DFT results

1. InP, +2.4% biaxial strain in the (001) plane, other dimensions held: Vashishta (force field) strain energy per atom 13.44 meV per atom, direction-averaged in-plane stress σip (positive for tension) 3.289 GPa
2. ordered Sn0.2Si0.8C [P3m1], +1% uniaxial strain along [0001]: DFT-PBEsol strain energy per atom 1.629 meV per atom, uniaxial stress (tension positive) 4.650 GPa
3. Zr2TiMoN4 [I-4m2], +2% biaxial strain in the (001) plane: PET-OMAD-S (machine-learned potential) strain energy per atom 15.32 meV per atom, direction-averaged in-plane stress σip (positive for tension) 10.64 GPa
4. BN [P-6m2], +4.5% biaxial strain in the (0001) plane: vdW-DF strain energy per atom 106.9 meV per atom, direction-averaged in-plane stress σip (positive for tension) 36.14 GPa